{"compound": "BaAg2As2", "space_group": "I4/mmm", "system": "(100) surface, 4.5 Å film", "method": "GGA-PBEsol", "remark": "doubtful", "WF [eV]": 2.99}
{"compound": "RbZnBr3", "space_group": "P63/mmc", "method": "PET-OMat-S (machine-learned potential)", "mean atomic volume [A^3/atom]": 32.5}
{"compound": "Cr₂Te₃", "space_group": "R-3", "system": "V_Cr⁰ center (7-fold site), tellurium-rich, 30 atoms/cell", "method": "MACE-MPA-0 (machine-learned potential)", "E_f [eV]": 0.54}
{"compound": "Fe₂CoNiB₄", "space_group": "Pm", "system": "Mo_Fe center (site 1 of 2), substitution level 1/8", "method": "GGA-PBE", "density of states within about 0.4 eV of the Fermi energy [states/eV per atom]": 0.579, "degree of spin polarisation around EF [%]": -17.72, "total spin magnetic moment of the cell [μB]": 3.717, "maximum local spin moment [μB]": 1.112}